{"compound": "Ru", "space_group": "P6_3/mmc", "system": "Mn_Ru–Mn_Ru defect pair, 96-site supercell, 4.25 Å apart, on lattice sites 4.27 Å apart, sharing 3 host neighbours, parallel moments", "method": "r2SCAN", "remark": "not checked against measurements; the functionals find different magnetic states; this functional magnetizes the host in some of these cells, perhaps spuriously", "energy cost of switching to antiparallel (antiferromagnetic) alignment of the moments [eV]": 0.158}